compound; symmetry; case; method; remark; result
MgLa2Y; C2/m; (100) surface, 7.8 Å film; HISS; -; density of states within about 0.2 eV of the Fermi level 1.123 states/eV per atom
cubic niobium stannide; -; palladium on the tin site (Pd_{Sn}), 1-in-8 replacement; r2SCAN+SOC; -; density of states within about 0.4 eV of the Fermi level 1.054 states/eV per atom
PbBiO₂Cl; P2₁/m; germanium on the bismuth site (Ge_{Bi}), 1-in-8 replacement; HSE06; -; substitution energy 0.69 eV
Li2TeI6; -; Sb substituting for Te in a sheet, 1 in 7; HSE06; -; ionization energy 6.54 eV
CaIrPtSi₂; P4/nmm; -; rMS-RPBEl; -; density of states within about 0.4 eV of the Fermi level 0.355 states/eV per atom
(010)-oriented K₂Li₂HfSe₄ surface; C2/m; film 8.0 angstroms in thickness; N12-SX; -; ionization energy 4.74 eV
(112̄0)-oriented ordered Sc₂Ga₀.₅Al₀.₅N surface; P6̄m2; film 8.0 angstroms in thickness; LDA; doubtful: it includes the strain energy of another functional's geometry; surface energy 1.67 J/m²
TiRePd₅Cu; Immm; -; r²SCAN; doubtful: it includes the strain energy of another functional's geometry; energy of mixing from Ti2Pd5Cu and Re2Pd5Cu in the I4/mmm structure 16.73 meV/atom
YAgS₂; P4̄2₁m; -; MS1; doubtful: it includes the strain energy of another functional's geometry; formation energy -1.43 eV per atom
(100)-oriented YScSb surface; P4/nmm; film 6.4 angstroms in thickness; HSE06; -; work function 3.55 eV
(100)-oriented SrPdSb surface; I4₁md; film 9.0 angstroms in thickness; PBEsol; -; surface energy 0.93 J/m²
ordered CdS₀.₂₅Se₀.₇₅; Pmm2; aluminum on the cadmium site (Al_{Cd}) (next to 1 S and 3 Se), 1-in-16 replacement; r²SCAN; -; "calculated widest gap near the Fermi level 1.131 eV; calculated gap between filled and empty levels 0.000 eV"